Simulation summary

orthorhombic RbLuF4 (space group Cmcm) by DFT-r2SCAN => magnitude of CQ(Lu) 1608 MHz, highest Lu NQR frequency 344 MHz
tetragonal SrCuMg30O32 (space group P4/mmm) by r²SCAN+U => magnitude of CQ(Cu) 96.9 MHz, highest Cu NQR frequency 48.4 MHz
orthorhombic KCuZrTe2Se (space group Cmcm) by r²SCAN+rVV10 => magnitude of CQ(Cu) 9.94 MHz, highest Cu NQR frequency 5.46 MHz, Vzz at the Zr nucleus -2.97 ×10²¹ V/m², electric field gradient asymmetry η at the zirconium nucleus 0.27, magnitude of CQ(Zr) 12.6 MHz, highest Zr NQR frequency 3.74 MHz
Cs2SrAs2O7 (space group C2/c) by DFT-r2SCAN => magnitude of CQ(Sr) 26.7 MHz, highest Sr NQR frequency 4.41 MHz, Vzz at the As nucleus 15.0 ×10²¹ V/m², electric field gradient asymmetry η at the arsenic nucleus 0.10, magnitude of CQ(As) 113 MHz, highest As NQR frequency 56.5 MHz
hexagonal CsMgCl3 (cesium magnesium chloride) (space group P63/mmc) by r²SCAN+rVV10 => magnitude of CQ(Mg) 1.09 MHz, highest Mg NQR frequency 0.328 MHz, Vzz at the Cl nucleus -4.65 ×10²¹ V/m², electric field gradient asymmetry η at the chlorine nucleus 0.28, magnitude of CQ(Cl) 9.19 MHz, highest Cl NQR frequency 4.65 MHz
ScIrAl (space group Pnma) by DFT-r2SCAN => magnitude of CQ(Al) 5.30 MHz, highest Al NQR frequency 1.50 MHz
tetragonal SrCu6Ge2 (space group P4/mmm) by DFT-r2SCAN => magnitude of CQ(Ge) 41.2 MHz, highest Ge NQR frequency 6.87 MHz
Ba(AsF6)2 (space group P-1) by r²SCAN+rVV10 => magnitude of CQ(As) 13.9 MHz, highest As NQR frequency 7.47 MHz
orthorhombic C8H12CoN2O4S (space group Pmc21) by r²SCAN+rVV10 => magnitude of CQ(Co) 121 MHz, highest Co NQR frequency 23.6 MHz, Vzz at the S nucleus 0.75 ×10²¹ V/m², electric field gradient asymmetry η at the sulfur nucleus 0.05, magnitude of CQ(S) 1.26 MHz, highest S NQR frequency 0.630 MHz
AmVO4 (space group Fddd) by DFT-r2SCAN => magnitude of CQ(O) 1.28 MHz, highest O NQR frequency 0.357 MHz
ZrAsTe (space group Immm) by DFT-r2SCAN => magnitude of CQ(As) 155 MHz, highest As NQR frequency 77.7 MHz, Vzz at the Te nucleus 8.45 ×10²¹ V/m², electric field gradient asymmetry η at the tellurium nucleus 0.20
orthorhombic NbICl3 (space group Immm) by r²SCAN+rVV10 => magnitude of CQ(I) 525 MHz, highest I NQR frequency 157 MHz
hexagonal Hf2Mn3Ge (space group P63/mmc) by DFT-r2SCAN => magnitude of CQ(Mn) 26.3 MHz, highest Mn NQR frequency 7.58 MHz, Vzz at the Ge nucleus -5.09 ×10²¹ V/m², electric field gradient asymmetry η at the germanium nucleus 0.21, magnitude of CQ(Ge) 24.1 MHz, highest Ge NQR frequency 4.01 MHz
hexagonal SrCa2Ag6 (space group P6/mmm) by DFT-r2SCAN => magnitude of CQ(Ca) 0.430 MHz, highest Ca NQR frequency 0.092 MHz, Vzz at the Ag nucleus 7.62 ×10²¹ V/m², electric field gradient asymmetry η at the silver nucleus 0.33
monoclinic MnPd8Ga2 (space group C2/m) by DFT-r2SCAN => magnitude of CQ(Ga) 14.5 MHz, highest Ga NQR frequency 7.89 MHz
Mg2InGe (space group P21/m) by DFT-r2SCAN => magnitude of CQ(Ge) 14.5 MHz, highest Ge NQR frequency 2.24 MHz
monoclinic CmI2Cl (space group C2/m) by r²SCAN+rVV10 => magnitude of CQ(Cl) 7.46 MHz, highest Cl NQR frequency 3.90 MHz
VPt9Zn2 (space group P4/mmm) by DFT-r2SCAN => magnitude of CQ(Zn) 1.28 MHz, highest Zn NQR frequency 0.384 MHz
ZrTi2Fe3 (space group P4/mmm) by DFT-r2SCAN => magnitude of CQ(Ti) 1.34 MHz, highest Ti NQR frequency 0.288 MHz
Hf2TiFe3 (space group P4/mmm) by DFT-r2SCAN => magnitude of CQ(Ti) 0.438 MHz, highest Ti NQR frequency 0.094 MHz
Sr2PrSbO6 (space group P21/c) by DFT-r2SCAN => magnitude of CQ(Sb) 17.0 MHz, highest Sb NQR frequency 4.50 MHz
orthorhombic HfPdAl2 (space group Cmcm) by DFT-r2SCAN => magnitude of CQ(Pd) 104 MHz, highest Pd NQR frequency 31.0 MHz, Vzz at the Al nucleus 1.19 ×10²¹ V/m², electric field gradient asymmetry η at the aluminum nucleus 0.06, magnitude of CQ(Al) 4.22 MHz, highest Al NQR frequency 1.27 MHz
K2Cu(SeO3)2 (space group C2/m) by r²SCAN+U => magnitude of CQ(Cu) 80.3 MHz, highest Cu NQR frequency 40.1 MHz, Vzz at the Se nucleus -34.5 ×10²¹ V/m², electric field gradient asymmetry η at the selenium nucleus 0.12
tetragonal PdPt2Al2 (space group P4/mbm) by DFT-r2SCAN => magnitude of CQ(Al) 8.67 MHz, highest Al NQR frequency 2.41 MHz